aqueous cleavage of the Ti-N bond of Ti(OH)3-NHTi(OH)3 (a cluster model of the oxidised surface of a nitride of Ti) by NH2OH (by its O), 3 further explicit waters, etchant at 1 mol/L, a path on which the metal first binds the new group by r²SCAN-D4/SMD//B3LYP-D4 (remark: this method missed its lab check; in ωB97M-V/SMD it lies below a neighboring minimum, so is no barrier from that side; includes the metal's uptake of water; the metal may hold too few waters; forms with a further bridge, which can be much lower, were left out) → activation free energy from the separated reactants to the first transition state (Ti–O bond formation) at 25 °C -12.2 kJ mol⁻¹, relative Gibbs energy of TS2 (hydrogen transfer, 25 °C, separated reactants as zero) -23.8 kJ mol⁻¹